Computed values

1. diffusion of the interstitial B along the Σ3 (111)[1-10] symmetric tilt grain boundary in CsCl-type RuAl: RPBE (remark: not checked against measurements; some host atoms leave their sites in the lowest form) segregation energy of the defect from the RuAl lattice interior (negative = trapped at the boundary) -0.09 eV